DFT results

BaNiO2 in Cmcm by r²SCAN+rVV10 => net magnetic moment μ 0.00 μB per atom